Simulation summary

Calculations on a surface O atom (bonded to 2 Al, and to Si of the adsorbate; 0.2 Å above the adsorbate-free surface's top heavy atom; one of 3 alike) beside reacted SiH2I2 (split into SiH (on O), H (on Al) and 2 × I (on Al)) on bare α-Al2O3(0001) (coverage 0.73 per nm²) with HSE06 ΔSCF on r2SCAN+rVV10 geometries (remark: its lab check passed, but had no case like this; other products may be lower) yield a BE(O 1s) relative to E_vac of the surface prior to adsorption (single-line experimental calibration) of 536.46 eV and an O 1s chemical shift referenced to the substrate's own O 1s line of 1.23 eV.
With PBEsol ΔSCF on r2SCAN+rVV10 geometries, we obtain for a surface O atom (bonded to 3 Zr, and to Hf of the adsorbate; 1.1 Å below the adsorbate-free surface's top heavy atom) beside the adsorbed product of the step O-H* + HfCl4 → O-HfCl3* + HCl on hydroxylated monoclinic ZrO2(-111), with 4.5 bridging OH per nm² (coverage 0.75 per nm²) (remark: its lab check passed, but had no case like this; the product may have lower forms) a BE(O 1s) relative to E_vac of the surface prior to adsorption (single-line experimental calibration) of 534.63 eV and an O 1s chemical shift referenced to the substrate's own O 1s line of -0.20 eV.